Calculated properties

Task: estimate the r2SCAN result for Heusler HoCu2In.
Answer: magnetic moment 0.93 μB per atom

Task: estimate the r2SCAN+rVV10 result for NbWS3Te [Pmm2].
Answer: a-axis length 3.352 Å, unit cell dimension b 12.87 Å and unit-cell parameter c 5.793 Å